Simulation summary

r²SCAN gives Hf2NiP2 (P63/mmc) an average volume per atom of 16 Å3/atom.
r2SCANh predicts that TiPb2TeO6 (P4mm) has an average volume per atom of 15 Å3/atom.
PBE gives Ru5Ta3B2 (P4/mbm) an average volume per atom of 13 Å3/atom.
r²SCAN predicts that MnV3B2 (Amm2) (spin-unpolarized) has an average volume per atom of 10 Å3/atom.